Computed values

Compound, Case, Functional, Remark, "Shortest iodine–hydrogen distance, from the molecule to the surface [Å]", net Bader charge on the adsorbed molecule [e]
amorphous Si3N4 with 4.3 NH2 and 4.3 NH per nm², "iodoethane adsorbed, 1.16 nm² cell", r2SCAN+rVV10, one patch of a glass that a learned potential made; the slab has a lower form, 2.89, -0.01